{"compound": "substitutional Mn on Ru sites at the RuAl(110)/3C-SiC(111) interface (Si-terminated SiC)", "system": "substituting on the most open Ru site, one solute atom per 1.64 nm², matched at 13:20 surface cells, rotated by 16.1°, SiC strained by 0.8% and -1.3%", "method": "DFT (r2SCAN)", "remark": "not checked against measurements; an idealized interface, with no sites tried inside the SiC", "energy of the segregated solute minus that of the solute on a substitutional site in bulk RuAl [eV]": 0.45}
{"compound": "gas-phase conversion of SiH2IOH to SiH2(OH)2 via protonolysis by H2O with release of HI", "method": "ωB97X-D3(BJ)", "distance between the newly bonded Si and O atoms in the first product [Å]": 1.65, "Mayer bond index for the Si-O bond formed in the first product": 1.20, "first product's Hirshfeld charge on silicon [e]": 0.46, "r(H–I) for the bond formed in the second product [Å]": 1.61, "Mayer bond order of the new H-I bond in the second product": 0.99}
{"compound": "the transition state of the gas-phase protolysis Rh(CH2CHCHCH2)Cp + HCl → Rh(CH2CHCHCH2)Cl + CpH", "system": "singlet path", "method": "ωB97X-D3(BJ)", "magnitude of the imaginary vibrational frequency [cm⁻¹]": 67, "Hirshfeld fragment charge (first reactant) [e]": -0.01}
{"compound": "amorphous InGaZnO4 with a surface OH density of 6.9 nm⁻²", "system": "band of the rock of CH3 bonded to Si (the 2nd highest in wavenumber of 3 such; one mode per cell) at the reacting site before the step O-H* + O-SiMe2(NMe2)* → (O)2SiMe2* + HNMe2 (earlier: SiMe2(NMe2)2 binds at O-H and loses NMe2 as HNMe2), 1.2 nm² cell", "method": "r2SCAN+rVV10", "remark": "not checked against measurements; one small patch, and a learned potential made the glass", "surface-normal component of the infrared intensity per cell [km/mol]": 0.2}
{"compound": "bare Au(111)", "system": "ordered monolayer of the carboxylic acid C12H22O2 (R-COOH → RCOO* + ½ H2, R = undec-10-enyl), 3.92 molecules per nm², 2 per cell", "method": "optB88-vdW on rev-vdW-DF2 geometries", "remark": "not checked against measurements; noisy by about 0.05 eV; without the herringbone reconstruction", "work function of the bare surface [eV]": 5.51}
{"compound": "Ru/o-Hf0.5Zr0.5O2/Ru stack in short circuit ((111)-oriented Pca2_1 film, (0001)-oriented metal)", "system": "6 cation planes thick, ordered alloy, hcp Ru strained to fit the film, abrupt single-domain model, polarization counted from cubic fluorite, with Zn in place of all the outermost cations and 1 O removed for each outermost cation at its top interface, polarized toward the top interface", "method": "RPBE on r2SCAN+rVV10 geometries", "remark": "not checked against measurements", "electric field across the film thickness (negative when opposing the polarisation) [MV/cm]": 5.0}
{"compound": "low-cristobalite SiO2(101) (single-silanol coverage: 4.9 nm⁻²)", "system": "band of the O-H stretch of OH bonded to Si (one mode per cell) at the reacting site before the step Mg-O-H* + HfCl4 → Mg-O-HfCl3* + HCl (earlier: MgCp2 binds at O-H and loses Cp as CpH, then H2O replaces the grafted group's Cp with OH, releasing CpH), 1.6 nm² cell", "method": "DFT-PBEsol", "remark": "other bonds also changed, which the equation doesn't show", "mean length of the bonds involved in the stretch [Å]": 0.977}
{"compound": "P4mm PbTiO3(001) ferroelectric capacitor with RuO2-terminated SrRuO3(001) top and bottom electrodes in short circuit", "system": "17 cation planes thick, ending in PbO, cubic perovskite SrRuO3 strained to fit the film, abrupt single-domain model, with Ca in place of all the outermost cations at its top interface", "method": "PBEsol on r2SCAN+rVV10 geometries", "remark": "not checked against measurements; sensitive to spin; a band edge is near the Fermi level in r2SCAN+rVV10, so carriers may spill into the film; such voltages were far off in lab checks, mostly with the wrong sign", "(φn^top − φn^bottom)/e at zero displacement field [V]": 0.07}
{"compound": "fourth intermediate in the aqueous oxidation of the Ge-Si bond of Ge(OH)3-SiH3 (a cluster model of SiGe) by peracetic acid with HF", "system": "3 further explicit waters, etchant at 1 mol/L, its parts already together, multistep oxidation; at this point: with the bond broken and nothing in its place", "method": "ωB97M-V/SMD//B3LYP-D4", "charge of the central Ge in Knizia's intrinsic atomic orbital scheme [e]": 0.85, "charge of the departing Si atom in the intrinsic atomic orbital basis [e]": 1.09}
{"compound": "slab of GaN with SiO2-covered polar faces", "system": "Ga atom (bonded to 1 O at 1.79 Å and 2 N at 1.84 to 1.85 Å; bonded to the added O; 0.9 Å into the GaN from the interface at the Ga face (0001) of GaN) at a Ga dangling bond (backed by three N) with added O (charge +1; 0.3 Å into the GaN from the interface at the Ga face (0001) of GaN) in a stack", "method": "r2SCAN ΔSCF on HSE06 geometries", "remark": "atoms' shifts narrowly missed their lab check; one small model of the interface", "Ga 2p binding energy shift with respect to the same atom without the defect [eV]": 1.66}
{"compound": "near-interfacial As vacancy in the HfO2/InAs(001) heterostructure (In-terminated substrate)", "system": "1.9 Å into the InAs from interface 1, the upper cation-terminated (001) face of InAs against HfO2, at a site bonded to 4 In, Fermi level at the VBM of InAs, against grey As", "method": "DFT (r2SCAN)", "remark": "one site in one model; not converged with the cell's size; not checked against measurements", "defect formation energy in charge state +1 [eV]": 2.27}
{"compound": "In-Ga-Zn oxide (amorphous, 4:1:1 metal atomic ratio)", "system": "Zn atom (neighbours O at 1.88, 2.00 and 2.06 Å; H at 1.62 Å; nearest metal In at 3.02 Å; 1.62 Å from the defect) at an O vacancy holding one H (charge -1; as H on metal; the missing O was bonded to 3 In and 1 Zn; nearest metals In at 1.9 Å, Zn at 2.2 Å, In at 2.3 Å, In at 2.5 Å and Ga at 3.2 Å)", "method": "LAK ΔSCF on r2SCAN geometries", "remark": "not checked against measurements; a learned potential made the glass; it may ionize in a larger cell; metals trap two of the electrons, and in HSE06 such forms are almost never as stable as charge +1; without the cell's charged background, about 0.2 eV higher per unit of positive charge", "Zn 2p XPS binding energy shift vs. the mean over Zn atoms in the defect-free film [eV]": -0.46}
{"compound": "Nb", "space_group": "Im-3m", "system": "Y on Nb's site", "method": "RPBE on r2SCAN geometries", "remark": "not checked against measurements", "dissolution energy of Y, referenced to bulk Y [eV]": 1.51}
{"compound": "amorphous gallium zinc oxide with an atomic Ga:Zn ratio of 2:1", "system": "Ga atom (bonded to 5 O; 3.86 Å from the defect) at interstitial H (charge -1; as H on metal; nearest metals Zn at 1.7 Å, Ga at 1.7 Å, Ga at 3.2 Å, Ga at 3.3 Å and Ga at 3.4 Å)", "method": "DFT (r2SCAN)", "remark": "not checked against measurements; a learned potential made the glass; usually not the lowest form at this charge; includes a lasting rearrangement of the glass; without the cell's charged background, about 0.2 eV higher per unit of positive charge; with the core hole its sign may differ", "initial-state Ga 1s core-level binding energy shift relative to the Ga average in the defect-free film [eV]": 0.45, "ΔEB(Ga 1s, initial state) with respect to the same site in the defect-free cell [eV]": 0.35}
{"compound": "diamond-cubic Ge", "space_group": "Fd-3m", "system": "C_Ge-N_Ge, in its lowest form at each charge", "method": "hybrid DFT (HSE06)", "(-1/-2) charge transition level above the VBM at -1.5% hydrostatic volume change [eV]": 0.621, "defect level (-1/-2) above Ev with -2% biaxial strain in the (001) plane, in the energetically preferred orientation [eV]": 0.372, "thermodynamic transition level (-1/-2) relative to the valence band maximum, uniaxial stress along [110] giving -1% strain, energetically preferred orientation [eV]": 0.408, "thermodynamic transition level (-1/-2) relative to the valence band maximum, uniaxial stress along [110] giving +1% strain, energetically preferred orientation [eV]": 0.351}
{"compound": "Ni2Si", "space_group": "Pnma", "system": "vacancy-mediated Zr diffusion, on Ni's site, paired with a vacancy of Ni, axes b < a < c, rich limits set by the pure elements or spontaneous vacancies, ignoring other compounds", "method": "DFT (r2SCAN)", "remark": "this method missed its lab check; an upper bound; diffusion in real samples may be far faster", "Ni-rich activation energy for diffusion via equilibrium vacancies [eV]": 2.53, "Si-rich activation energy for diffusion via equilibrium vacancies [eV]": 1.74}